DFT results

Within GGA-PBEsol, TiO2 (P3_121, no. 152) (under biaxial strain of -1% in the (0001) plane) is found to have a strain normal to the (0001) plane of 1.311 %.
Within GGA-PBEsol, ordered Sn0.5Si0.5C (P3m1, no. 156) is found to have a volume of 13.1 Å³/atom.
Within MACE-MPA-0 (machine-learned potential), Ge2SSe (R-3m) is found to have a volume of 21.4 Å³/atom.
Within GGA-PBE, CaCd2As2 (P-3m1, no. 164) (-1.5% biaxial strain parallel to (0001), zero out-of-plane strain) (remark: without LO-TO splitting) is found to have a highest zone-center phonon of 185 cm-1.
Ge2InGaTe5 (P3m1) (+2.25% biaxial strain in the (0001) plane, other dimensions held) was studied in rev-vdW-DF2, where its energy relative to the unstrained cell equals 7.859 meV/atom and its mean in-plane stress, positive in tension equals 1.978 GPa.
TaNbO5 (C2/m) (at 6 GPa) was studied in GGA-PBEsol, where its volume equals 13.4 Å³/atom.
Within DFT-LDA, HfN (P6_3/mmc, no. 194) (initial space group P63/mmc) is found to have a density of states within about 0.2 eV of the Fermi level of 0.242 states/eV per atom and a mean Fermi velocity of 7.253 10⁵ m/s.
Within GGA-PBE, cubic Hf3N4 (I-43d, no. 220) (under biaxial strain of -1% in the (111) plane) (remark: doubtful) is found to have an energy relative to the unstrained cell of 3.005 meV/atom.